Calculations on Ag1 Pt1 W1 (No. 129) (+2.4% biaxial strain parallel to (001), zero out-of-plane strain) with HSE06 yield a calculated band gap of 0.00 eV.
With HSE06, we obtain for Pt1 Ta2 Ti3 (No. 166) (remark: without LO-TO splitting) a maximum zone-center phonon frequency (no LO-TO splitting) of 443 cm^-1.